MgIn2P2 in P63/mmc, no. 194, As_{P} defect, 1 in 16 / DFT (PBEsol) / density of states within about 0.4 eV of the Fermi energy: 0.089 states/eV per atom
CaIn2Ga2 in I4/mmm, no. 139 / HSE12 / density of states within about 0.4 eV of the Fermi energy: 0.221 states/eV per atom
ordered Sr4As0.5P2.5 in I-4, no. 82, H_{i}^0 defect, 28-atom cell / DFT (PBEsol) / density of states within about 0.4 eV of the Fermi energy: 0.721 states/eV per atom
Ti2TaSi6 in C222, no. 21, V_{Si}^0 defect (10-fold site), 36-atom cell / HSE06 hybrid DFT / density of states within about 0.4 eV of the Fermi energy: 0.296 states/eV per atom